Calculated properties

Crystal & Symmetry & Functional & Result \\
\hline
VCsSe$_2$ & C2/c & HSEsol & highest spin moment of any atom 1.917 Bohr magnetons \\
Ba$_4$SbTe$_2$Cl & I4/mmm & PBEsol & C13 8.15 GPa; C33 60.63 GPa; C44 10.32 GPa; Poisson's ratio from the Hill-averaged bulk and shear moduli 0.259; polycrystalline P-wave velocity 3.212 km/s; transverse wave speed c$_T$ in a polycrystalline solid 1.832 km/s \\